DFT results

amorphous SiO2 with 4.1 OH per nm², reaction O-[C3H9Si]* + HfCp2Me2 → O-Hf(C5H5)2Me* + [C3H9Si]Me (HfCp2Me2 = bis(cyclopentadienyl)dimethylhafnium) at a full inhibitor layer of (dimethylamino)trimethylsilane (bound by SiMe3(NMe2) + H* → SiC3H9* + C2H7N; 2.8 per nm²), less one molecule per cell,, 1.45 nm² cell
functional: optB88-vdW//r²SCAN+rVV10
remark: not checked against measurements; an unconfirmed saddle; one patch of a glass that a learned potential made; the slab has a lower form
E$_{TS}$ − E(separated reactants): 1.07 eV
E$_{TS}$ − E$_{IS}$, with the adsorbed state as initial state (IS): 2.11 eV